{"compound": "Pd in place of one Rh atom in the top plane of the Rh(110) surface", "method": "rev-vdW-DF2", "height h of Pd above the top atoms of the bare surface [Å]": 0.11, "Pd displacement from the ideal lattice site [Å]": 0.11, "shortest Pd–Rh distance [Å]": 2.69, "Bader effective charge of Pd [e]": -0.11, "maximum atomic displacement d_max in the host [Å]": 0.03}
{"compound": "substitutional Pd at the Ni site 0.2 Å below the Al/Ni-terminated NiAl(110) surface", "method": "rev-vdW-DF2", "height h of Pd above the top atoms of the bare surface [Å]": -0.04, "Pd displacement from the ideal lattice site [Å]": 0.16, "shortest Pd–Al distance [Å]": 2.54, "shortest Pd–Ni distance [Å]": 2.91, "Bader effective charge of Pd [e]": -1.81, "maximum atomic displacement d_max in the host [Å]": 0.08}
{"compound": "Si-terminated NiSi2(111) with one Ni atom 3.8 Å below the surface replaced by Pd", "method": "rev-vdW-DF2", "height h of Pd above the top atoms of the bare surface [Å]": -3.75, "Pd displacement from the ideal lattice site [Å]": 0.06, "shortest Pd–Si distance [Å]": 2.44, "Bader effective charge of Pd [e]": -1.31, "maximum atomic displacement d_max in the host [Å]": 0.18}
{"compound": "substitutional Pd at the Rh site 2.3 Å below the Al/Rh-terminated RhAl(110) surface", "method": "rev-vdW-DF2", "height h of Pd above the top atoms of the bare surface [Å]": -2.24, "Pd displacement from the ideal lattice site [Å]": 0.01, "shortest Pd–Al distance [Å]": 2.58, "shortest Pd–Rh distance [Å]": 2.93, "Bader effective charge of Pd [e]": -1.38, "maximum atomic displacement d_max in the host [Å]": 0.09}
{"compound": "Si/Ti-terminated (131) surface of C54-structured TiSi2 containing one Pd-on-Si point defect at a depth of 2.8 Å", "system": "axes a < b < c", "method": "rev-vdW-DF2", "height h of Pd above the top atoms of the bare surface [Å]": -2.77, "Pd displacement from the ideal lattice site [Å]": 0.09, "shortest Pd–Si distance [Å]": 2.51, "shortest Pd–Ti distance [Å]": 2.67, "Bader effective charge of Pd [e]": -0.93, "maximum atomic displacement d_max in the host [Å]": 0.17}